Simulation summary

Calculations on orthorhombic Al2Cu3La in #65 with r2SCAN yield an E_form of -0.40 eV atom⁻¹.
With PET-MAD, anharmonic (SCPH), static frequency at 300 K, on a structure that the potential relaxed and DFT didn't, we obtain for Na2Li2Cu2Se3 in I-4m2 (temperature: 300) a static frequency of the lowest Γ-point optical phonon at 300 K from SCPH with a machine-learned potential of 56 cm⁻¹.
With AMSET in r2SCAN with spin-orbit coupling, we obtain for trigonal Lu2O2Se in #164 (temperature: 300, carriers: electrons, doping: 19) a μ_e (AMSET, 300 K) of 64 cm2/V·s, a thermoelectric power from AMSET for 10¹⁹ electrons/cm³ at 300 K of -205 μV/K and an n-type PF_max at 300 K calculated with AMSET of 15.3 μW/(cm K²).
With isotropic Eliashberg theory in PBEsol, we obtain for tetragonal CdPbSbTa in #129 a superconducting critical temperature T_c from the isotropic Eliashberg equations of 1.6 K.
With r2SCAN, we obtain for monoclinic B8O14PbSr in #6 a mass density of 4.94 g/cm^3, a decomposition energy (negative if stable) of 0 meV/atom and a cohesive energy of 6.54 eV atom⁻¹.
With r2SCAN, we obtain for BaMnSbF in P4/nmm an atomic volume of 24.7 Å3/atom.
Calculations on monoclinic GeI3K in #9 with r2SCAN+rVV10 yield a largest squared coupling factor of the thickness-shear mode of 31.0 %, a maximum effective transverse piezoelectric coefficient e31,f of 0.91 C/m² and a maximum energy harvesting figure of merit e31,f²/ε of 5.7 GPa.
With r2SCAN, we obtain for monoclinic B2BeS4 in #7 a magnetization M of 0.00 μ_B/atom.
With r2SCAN+rVV10, we obtain for Sc2SnC in P63/mmc a mass density of 5.07 g/cm^3, a decomposition energy (negative if stable) of -44 meV/atom, a cohesive energy of 5.72 eV atom⁻¹ and a DOS at E_F of 0.40 per eV per atom.
With optB86b-vdW, we obtain for monoclinic Bi2ClInS4 in #12 an E_form of -0.64 eV atom⁻¹.
Calculations on orthorhombic AlCaHO5Si in #19 with r2SCAN (remark: without LO-TO splitting) yield a highest-frequency Γ mode without LO–TO splitting of 2719 cm⁻¹.
With HSE06, we obtain for monoclinic BCl2H4KZn in #11 a theoretical band-gap energy of 6.52 eV.
With r2SCAN, we obtain for tetragonal ILiRb2Te in #129 an atomic volume of 39.8 Å3/atom.
Calculations on Sr2Pd2SiP in P-6m2 with r2SCAN yield a magnetization M of 0.00 μ_B/atom.
With r2SCAN, we obtain for Ba2Bi in R-3m an E_form of -0.88 eV atom⁻¹.
With r2SCAN, we obtain for tetragonal AgTeTl in #129 a mass density of 8.19 g/cm^3 and a cohesive energy of 2.66 eV atom⁻¹.
Calculations on rhombohedral O8Pb2Pt3 in #166 with r2SCAN yield a magnetization M of 0.00 μ_B/atom.
Calculations on monoclinic AuBi3Cs4 in #4 with HSE06 yield a theoretical minimum direct energy gap of 1.03 eV.
Calculations on B2 PtSc in #221 with r2SCAN yield a plasma energy (minimum over polarisation directions) of 7.44 eV, a solar absorptance α_s (flat surface) of 34 %, a plasmonic figure of merit −ε′/ε″ at 633 nm of 0.98, a reflectivity at 633 nm of 64 %, a luminous transmittance in daylight (10 nm film) of 57 % and a ΔR between polarizations at 633 nm of 0 points.
With HSE06+D3, we obtain for rhombohedral AlO6Sb2Sc in #146 an atomic volume of 14.3 Å3/atom.
With r2SCAN, of the electrons alone, at long wavelengths, we obtain for rhombohedral AsF6K in #148 a linear birefringence of 0.001 and a refractive index n of 1.383.
With r2SCAN+rVV10, from the Fermi surface, we obtain for Cs2Au3Zn3 in P3m1 a mean plasma energy ħω_p of 4.16 eV.
Calculations on Cd2B5O9I·H2O in P1 with r2SCAN yield an atomic volume of 10.6 Å3/atom.
With r2SCAN, we obtain for tetragonal Ge2KNi2 in #139 an atomic volume of 20.2 Å3/atom.
Calculations on trigonal Co4LaY4 in #164 with PBEsol yield an E_form of -0.16 eV atom⁻¹.
With PBEsol, we obtain for trigonal Cl2SSc2 in #164 (wavelength: 633, thickness: 10) a plasma energy (minimum over polarisation directions) of 0.22 eV, a width of the transparency window above the lowest plasmon of 1.06 eV, a reflectivity at 633 nm of 45 %, a plasmonic figure of merit −ε′/ε″ at 633 nm of 0.00, a CIELAB lightness of 72 and an a* of 2.
With r2SCAN, we obtain for Ba2PdTl in P-3m1 an atomic volume of 36.9 Å3/atom.
With PBE0, we obtain for orthorhombic CaO4S in #23 a theoretical minimum direct energy gap of 8.51 eV and a mass density of 2.66 g/cm^3. In the lab, CaO4S (Cmcm) shows a density of 2.96 g/cm³ (anhydrous).
Calculations on monoclinic P6PdRu in #12 with r2SCAN yield a theoretical band-gap energy of 0.00 eV.
With HSE06, we obtain for trigonal CF2ScY in #156 a theoretical minimum direct energy gap of 2.33 eV.
With r2SCAN, we obtain for rhombohedral B2CaO6Zr in #148 a static dielectric constant ε_0 of 11.5.
With HSE06, we obtain for antifluorite Rb2Se a theoretical minimum direct energy gap of 2.98 eV.